First-principles data

[HSE06] CaHF in P4_222: crystallographic density D_x = 2.458 g cm⁻³, mean nearest-neighbour distance = 2.361 angstrom, length of lattice vector a = 5.456 angstrom, c = 5.454 angstrom
[PBEsol] ordered Hf0.75Zr0.25Cu in P4/mmm: crystallographic density D_x = 11.15 g cm⁻³, mean nearest-neighbour distance = 2.751 angstrom, length of lattice vector a = 3.211 angstrom, c = 12.72 angstrom, average distance from the Zr site to its 8 nearest neighbors = 2.837 angstrom
[LAK] V7Si in I4/mmm: average DOS within approximately ±0.2 eV of the Fermi level = 1.199 states/eV per atom
[BLYP] Mg2Au2Ga in Immm, +3% biaxial strain in the (010) plane (remark: doubtful: it relaxed to a cell whose proportions differ from the given one's by over 8%): average DOS within approximately ±0.2 eV of the Fermi level = 0.299 states/eV per atom, elastic strain energy = 2.864 meV atom⁻¹, average of the two in-plane principal stresses (tension taken as positive) = 1.143 GPa
[HSE06] VRuCoSi3 in Pmm2: theoretical energy band gap = 0.00 eV
[HSE06] Mg3Cd2HgSe6 in P3m1, at 2 GPa: length of lattice vector a = 4.241 angstrom, c = 20.60 angstrom, crystallographic density D_x = 5.033 g cm⁻³, mean nearest-neighbour distance = 2.574 angstrom, shortest Cd nearest-neighbour distance = 2.615 angstrom, maximum first-shell Cd–neighbour separation r_max = 2.634 angstrom
[r2SCAN+SOC] In7Sn5 in Pmm2: formation energy = 0.10 eV/atom
[r2SCAN+D3(BJ)] NbPt4S4Se6 in P3m1: average DOS within approximately ±0.4 eV of the Fermi level = 0.212 states/eV per atom
[rVV10] monoclinic benzene (C6H6) in P21/c, at 1.5 GPa: CBM effective mass = 1.20 m_e
[HSE06] MnPt3Ni4 in P4/mmm, +1% biaxial strain in the (001) plane, other dimensions held (remark: not the ground state): average DOS within approximately ±0.2 eV of the Fermi level = 0.377 states/eV per atom, spin polarization around the Fermi energy = -42.83 %, maximum spin magnetic moment on a single atom = 3.951 μB
[SevenNet-0 (machine-learned potential)] NiGe4 in P3_121 (remark: without LO-TO splitting): highest phonon wavenumber at q = 0 (without LO–TO splitting) = 214 cm-1
[PET-MAD-S 1.6 (machine-learned potential)] Cu4CdSn in C2/m: lowest zone-center optical phonon frequency (negative if imaginary) = 51.71 cm-1